WTaCa2N5 (space group Cmc21, no. 36); HSE06; computed band gap: 2.59 eV
Ca2MgMn2O8·2H2O (space group P-1, no. 2); r2SCAN+U; electron mass (at 11° from [1−10]): 2.3 m_e; electron mass (at 14° from [110]): 4.7 m_e; electron mass (at 3° from the normal to the ab plane): 8.7 m_e